DFT results

When the reaction Ru(PhEt)(chd)* → Ru(cyclo[C(CH2CH2)CHCHCHCHCH])(chd)* + H* on Ru(10-15) (PhEt: ethylbenzene, chd: 1,3-cyclohexadiene) is calculated with optB88-vdW//rev-vdW-DF2 (remark: the same calculation in rev-vdW-DF2 missed its lab check), the transition-state energy referenced to the vapor-phase reactant is -4.78 eV.

We ran RPBE//rev-vdW-DF2 on the reaction Mo((CH3)3CN)2(N(CH3)2)2* → Mo((CH3)3CN)2(CH3NCH2)(N(CH3)2)* + H* on Mo(110) precovered with 3.4 C2H5 per nm² (lateral cell area: 1.75 nm²) (remark: the layer rearranges into a higher form than its reference, and a lower one may exist) and found that its transition-state energy referenced to the vapor-phase reactant is 3.54 eV and its coverage-induced shift of the transition-state energy from its clean-surface value, both relative to the gas phase is 3.49 eV.